* NaMn3O6 (sodium manganese oxide) in Cmmm, element: Na: r2SCAN mean binding energy of the Na 4.67 eV per atom, mean voltage for removing all the Na 4.67 V, swelling with the Na, against the emptied crystal 4.9 %, energy above rivals with all the Na removed 373 meV per atom, mean voltage of taking out all its Na 4.67 V
* NaTiVO4 (sodium titanium vanadium oxide) in P21, element: Na: r2SCAN+U mean binding energy of the Na 2.78 eV per atom, mean voltage for removing all the Na 2.78 V, swelling with the Na, against the emptied crystal 4.2 %, energy above rivals with all the Na removed 146 meV per atom, largest strain on taking out all its Na 6.1 %
* NaNiF3 (sodium nickel fluoride) in Cmcm, element: Na: r2SCAN mean binding energy of the Na 5.32 eV per atom, mean voltage for removing all the Na 5.32 V, swelling with the Na, against the emptied crystal 14.9 %, energy above rivals with all the Na removed 80 meV per atom, specific energy as a cathode for Na 1028 Wh/kg
* NaLaNiRuO6 in Pc, element: Na: r2SCAN+U mean binding energy of the Na 4.30 eV per atom, mean voltage for removing all the Na 4.30 V, swelling with the Na, against the emptied crystal 2.5 %, energy above rivals with all the Na removed 156 meV per atom, largest strain on taking out all its Na 1.2 %